Within rev-vdW-DF2, Ti(HCl)CpNCl2 adsorbed on N/Ti-terminated TiN(100) (remark: some starts fell apart, so it may be short-lived) is found to have a longest C-C bond length in the adsorbate of 1.47 angstrom, a Ti–H bond distance in the adsorbate of 2.04 angstrom, a length of the longest Ti-Cl bond within the adsorbed species of 2.92 angstrom, a Cl–H bond distance in the adsorbate of 1.31 angstrom and a Ti–N bond distance in the adsorbate of 1.76 angstrom.